DFT results

* amorphous phosphosilicate with a 1:8 phosphorus-to-silicon atom ratio (represented by Si32P4O74), reaction Si-O + CH3OH → Si-OCH3 + H-O of one molecule with one Si-O bond, for a single site chosen for its low-energy transition state, bond length 1.63 Å, the Si under attack bound to 4 O and the departing O to 1 P and 1 Si at 155° to that bond: r2SCAN on r2SCAN+rVV10 geometries (remark: not checked against measurements; the glass is a bond-switching model) initial-state energy (molecule next to the bond) referenced to the free gas and the bare glass -0.15 eV
* a-Hf2Si2O5N2, reaction Si-O + HBr → Si-Br + H-O of one molecule with one Si-O bond, a single 1.61 Å bond, picked for its low TS energy, between the attacked Si (bound to 3 O, 1 N) and the leaving O (bound to 2 Si, bond angle 176°): r2SCAN+rVV10 (remark: not checked against measurements; a learned potential made the glass; other bonds change too; the search is unsure in glasses with a metal) initial-state energy (molecule next to the bond) referenced to the free gas and the bare glass 0.52 eV
* a-SiOₓ (x = 1.75, Si40O70 model), reaction Si-Si + HBr → Si-Br + H-Si of one molecule with one Si-Si bond, cleaving one typical 2.35 Å bond, attacked Si center with 3 O and 1 Si ligands, leaving Si with 3 O and 1 Si, angles to the bond at the leaving atom 106°, 109° and 117°: rev-vdW-DF2 on r2SCAN+rVV10 geometries (remark: not checked against measurements; the glass is a bond-switching model) initial-state energy (molecule next to the bond) referenced to the free gas and the bare glass -0.05 eV
* Si-rich a-SiN:H with 13 at.% H (Si52N56H16 model), reaction Si-Si + HCl → Si-Cl + H-Si of one molecule with one Si-Si bond, one typical scissile bond of 2.41 Å, first coordination shell of the attacked Si: 1 H, 2 N, 1 Si, of the leaving Si: 3 N, 1 Si at 107°, 110° and 111° from the bond: r2SCAN on r2SCAN+rVV10 geometries (remark: not checked against measurements; the glass is a bond-switching model) initial-state energy (molecule next to the bond) referenced to the free gas and the bare glass 1.90 eV